Sc2YN3 in I4/mmm; r2SCAN meta-GGA (remark: doubtful: it includes the strain energy of another functional's geometry); formation energy per atom -2.08 eV/atom
ZrSiO4 in P2; revTPSS (remark: doubtful: it includes the strain energy of another functional's geometry); formation energy per atom -2.96 eV/atom; vs experiment: ZrSiO4 (phase not stated): formation enthalpy -2033.4 kJ/mol, or -3.5125 eV/atom (298 K)
GaAl2B3Sb6 in P3m1; MACE-MPA-0 (machine-learned potential); formation energy per atom 0.25 eV/atom
LuYAl2O6 in P4/mmm; MACE-MPA-0 (machine-learned potential); formation energy per atom -3.32 eV/atom